DFT results

transition-state theory on optB88-vdW//r2SCAN+rVV10 (no better than guessing on published processes) gives the initial uptake of (cyclopentadienyl)tris(dimethylamido)hafnium with no inhibitor on Ru(0001) + 0.25 ML O (hcp, 2×2) vs. amorphous SiO2, 4.1 OH/nm² (gas-phase precursor at a pressure of 10 Pa) (remark: r2SCAN+rVV10 missed its lab check on sticking probabilities; first steps on ideal surfaces, not a film's selectivity; one patch of a glass that a learned potential made; the slab has a lower form; this approach missed its lab check on selectivity; uptake on O-covered Ru may be too high) a lg(uptake rate on O-covered Ru / uptake rate on SiO2) at 150 °C of 0.0, a lg(uptake rate on O-covered Ru / uptake rate on SiO2) at 250 °C of 0.0 and a lg(uptake rate on O-covered Ru / uptake rate on SiO2) at 350 °C of 0.0.